Ag3PSe4 (Pmn21), (100) surface plane, 7.8 Å thin film / hybrid DFT (HSE06) / calculated E_gap 2.45 eV
AlTa3, (010) slab, ~10 Å thick, indexed on the ordered crystal's axes / DFT-LDA / DOS within ~0.2 eV of EF 0.870 states/eV per atom
NbCoGe2 (P4/nmm), (100) surface plane, 3.7 Å thin film / DFT-LDA / electron work function 4.58 eV
Ir4Sc5Mg (P4/mmm) / hybrid DFT (HSE06) (remark: doubtful: it includes the strain energy of another functional's geometry) / ΔHf -1.01 eV atom⁻¹